With detailed balance with unit sticking on r2SCAN+rVV10//rev-vdW-DF2, we obtain for HMe-amd adsorbed on Al/Rh-terminated RhAl(110) (HMe-amd: N,N'-dimethylacetamidine) (remark: the same calculation in rev-vdW-DF2 missed its lab check on binding energies) a log10(k_des/s⁻¹) at 200 °C of 4.0, a log10(k_des/s⁻¹) at 300 °C of 6.8 and a log10(k_des/s⁻¹) at 400 °C of 8.7.

Calculations on H₂ adsorbed on the Mo (111) facet with detailed balance with unit sticking on rev-vdW-DF2 (remark: this method missed its lab check on binding energies) yield a log10(k_des/s⁻¹) at 200 °C of 12.4, a log10(k_des/s⁻¹) at 300 °C of 12.8 and a log10(k_des/s⁻¹) at 400 °C of 13.0.

With detailed balance with unit sticking on rev-vdW-DF2, we obtain for cyclo-C(CH₂)CHCHCHCH_ads at the Ru(0001) surface (remark: this method missed its lab check on binding energies) a log10(k_des/s⁻¹) at 200 °C of -21.9, a log10(k_des/s⁻¹) at 300 °C of -14.9 and a log10(k_des/s⁻¹) at 400 °C of -10.0.

Calculations on CH₂CHCHCH₂ adsorbed on the Rh (111) facet with detailed balance with unit sticking on r2SCAN+rVV10//rev-vdW-DF2 (remark: the same calculation in rev-vdW-DF2 missed its lab check on binding energies; the slab's lower magnetic state isn't used) yield a log10(k_des/s⁻¹) at 200 °C of -10.5, a log10(k_des/s⁻¹) at 300 °C of -5.5 and a log10(k_des/s⁻¹) at 400 °C of -2.1.

With detailed balance with unit sticking on optB88-vdW//rev-vdW-DF2, we obtain for AlF₃ on Al/Ni-terminated NiAl(110) (remark: the same calculation in rev-vdW-DF2 missed its lab check on binding energies) a log10(k_des/s⁻¹) at 200 °C of -3.3, a log10(k_des/s⁻¹) at 300 °C of 0.2 and a log10(k_des/s⁻¹) at 400 °C of 2.6.

Calculations on PH₃* on mixed Ru/Si-terminated RuSi(110) (CsCl structure) with detailed balance with unit sticking on rev-vdW-DF2 (remark: this method missed its lab check on binding energies; some starts fell apart, so it may be short-lived) yield a log10(k_des/s⁻¹) at 200 °C of 1.1, a log10(k_des/s⁻¹) at 300 °C of 3.6 and a log10(k_des/s⁻¹) at 400 °C of 5.3.

With detailed balance with unit sticking on r2SCAN+rVV10//rev-vdW-DF2, we obtain for CH2NH adsorbed on Al/Sc-terminated Al3Sc(111) (remark: the same calculation in rev-vdW-DF2 missed its lab check on binding energies) a log10(k_des/s⁻¹) at 200 °C of -6.5, a log10(k_des/s⁻¹) at 300 °C of -2.3 and a log10(k_des/s⁻¹) at 400 °C of 0.6.

Calculations on CH₃I adsorbed on the Si-terminated CoSi₂(111) surface with detailed balance with unit sticking on optB88-vdW//rev-vdW-DF2 (remark: the same calculation in rev-vdW-DF2 missed its lab check on binding energies) yield a log10(k_des/s⁻¹) at 200 °C of 11.3, a log10(k_des/s⁻¹) at 300 °C of 11.9 and a log10(k_des/s⁻¹) at 400 °C of 12.3.

Calculations on H2 adsorbed on Si-terminated IrSi(011) (axes b < a < c) with detailed balance with unit sticking on rev-vdW-DF2 (remark: this method missed its lab check on binding energies) yield a log10(k_des/s⁻¹) at 200 °C of 11.8, a log10(k_des/s⁻¹) at 300 °C of 11.7 and a log10(k_des/s⁻¹) at 400 °C of 11.6.

With detailed balance with unit sticking on optB88-vdW//rev-vdW-DF2, we obtain for SiCl₂F₂ adsorbed on the Si-terminated NiSi₂(111) surface (remark: the same calculation in rev-vdW-DF2 missed its lab check on binding energies) a log10(k_des/s⁻¹) at 200 °C of 12.2, a log10(k_des/s⁻¹) at 300 °C of 12.8 and a log10(k_des/s⁻¹) at 400 °C of 13.1.

With detailed balance with unit sticking on rev-vdW-DF2, we obtain for SiF₃I on Si-terminated MnP-type RhSi(011), axes b < a < c (remark: this method missed its lab check on binding energies) a log10(k_des/s⁻¹) at 200 °C of 11.9, a log10(k_des/s⁻¹) at 300 °C of 12.5 and a log10(k_des/s⁻¹) at 400 °C of 12.9.

Calculations on H₂O adsorbed on the Al-terminated RuAl(100) surface with detailed balance with unit sticking on optB88-vdW//rev-vdW-DF2 (remark: the same calculation in rev-vdW-DF2 missed its lab check on binding energies) yield a log10(k_des/s⁻¹) at 200 °C of 9.6, a log10(k_des/s⁻¹) at 300 °C of 10.5 and a log10(k_des/s⁻¹) at 400 °C of 11.1.

Calculations on CH₂CHCHCCH₂* on Si-terminated PtSi(011) (setting with b < a < c) with detailed balance with unit sticking on RPBE//rev-vdW-DF2 (remark: the same calculation in rev-vdW-DF2 missed its lab check on binding energies) yield a log10(k_des/s⁻¹) at 200 °C of -1.7, a log10(k_des/s⁻¹) at 300 °C of 1.8 and a log10(k_des/s⁻¹) at 400 °C of 4.3.

With detailed balance with unit sticking on optB88-vdW//rev-vdW-DF2, we obtain for Si₂Cl₆ adsorbed on the Si-terminated Mo₃Si(110) surface (remark: the same calculation in rev-vdW-DF2 missed its lab check on binding energies) a log10(k_des/s⁻¹) at 200 °C of 10.0, a log10(k_des/s⁻¹) at 300 °C of 11.2 and a log10(k_des/s⁻¹) at 400 °C of 12.0.

With detailed balance with unit sticking on optB88-vdW//rev-vdW-DF2, we obtain for CH₃CH(CH₃)OH adsorbed on the Cu (111) facet (remark: the same calculation in rev-vdW-DF2 missed its lab check on binding energies) a log10(k_des/s⁻¹) at 200 °C of 10.1, a log10(k_des/s⁻¹) at 300 °C of 11.1 and a log10(k_des/s⁻¹) at 400 °C of 11.8.

Calculations on CF₃C(O)CCOH adsorbed on the Ir (211) facet with detailed balance with unit sticking on RPBE//rev-vdW-DF2 (remark: the same calculation in rev-vdW-DF2 missed its lab check on binding energies) yield a log10(k_des/s⁻¹) at 200 °C of -8.0, a log10(k_des/s⁻¹) at 300 °C of -3.1 and a log10(k_des/s⁻¹) at 400 °C of 0.3.

Calculations on C₂H₄ adsorbed on the Co (0001) facet with detailed balance with unit sticking on rev-vdW-DF2 (remark: this method missed its lab check on binding energies) yield a log10(k_des/s⁻¹) at 200 °C of 4.5, a log10(k_des/s⁻¹) at 300 °C of 6.6 and a log10(k_des/s⁻¹) at 400 °C of 8.0.

Calculations on H₂O* on Si-terminated t-MoSi₂(112) with detailed balance with unit sticking on rev-vdW-DF2 (remark: this method missed its lab check on binding energies) yield a log10(k_des/s⁻¹) at 200 °C of 11.1, a log10(k_des/s⁻¹) at 300 °C of 11.7 and a log10(k_des/s⁻¹) at 400 °C of 12.1.

Calculations on CH₃CHO on Ni/Si-terminated NiSi(111) with detailed balance with unit sticking on r2SCAN+rVV10//rev-vdW-DF2 (remark: the same calculation in rev-vdW-DF2 missed its lab check on binding energies) yield a log10(k_des/s⁻¹) at 200 °C of -5.3, a log10(k_des/s⁻¹) at 300 °C of -1.3 and a log10(k_des/s⁻¹) at 400 °C of 1.5.

Calculations on HF/β-Mo₂N(001) (mixed Mo/N termination) with detailed balance with unit sticking on rev-vdW-DF2 (remark: this method missed its lab check on binding energies) yield a log10(k_des/s⁻¹) at 200 °C of 9.6, a log10(k_des/s⁻¹) at 300 °C of 10.4 and a log10(k_des/s⁻¹) at 400 °C of 11.0.

Calculations on C₂H₂* on Si-terminated t-WSi₂(112) with detailed balance with unit sticking on RPBE//rev-vdW-DF2 (remark: the same calculation in rev-vdW-DF2 missed its lab check on binding energies) yield a log10(k_des/s⁻¹) at 200 °C of 1.2, a log10(k_des/s⁻¹) at 300 °C of 4.0 and a log10(k_des/s⁻¹) at 400 °C of 6.0.

Calculations on HCHO adsorbed on the Al-terminated Al₃Ti(110) surface with detailed balance with unit sticking on r2SCAN+rVV10//rev-vdW-DF2 (remark: the same calculation in rev-vdW-DF2 missed its lab check on binding energies) yield a log10(k_des/s⁻¹) at 200 °C of 0.2, a log10(k_des/s⁻¹) at 300 °C of 3.1 and a log10(k_des/s⁻¹) at 400 °C of 5.2.

Calculations on SiF₃N(CH₃)₂ adsorbed on the Si-terminated TaSi₂(101̄2) surface with detailed balance with unit sticking on r2SCAN+rVV10//rev-vdW-DF2 (remark: the same calculation in rev-vdW-DF2 missed its lab check on binding energies) yield a log10(k_des/s⁻¹) at 200 °C of 11.3, a log10(k_des/s⁻¹) at 300 °C of 12.3 and a log10(k_des/s⁻¹) at 400 °C of 12.9.

Calculations on N₂ adsorbed on θ-CuAl₂(001) with Al termination with detailed balance with unit sticking on rev-vdW-DF2 (remark: this method missed its lab check on binding energies; the surface itself rearranges) yield a log10(k_des/s⁻¹) at 200 °C of 12.2, a log10(k_des/s⁻¹) at 300 °C of 13.0 and a log10(k_des/s⁻¹) at 400 °C of 13.5.